Task: estimate the DFT-HSE06 result for Zr4GaSi in I422.
Answer: cell volume per atom 20 Å³ per atom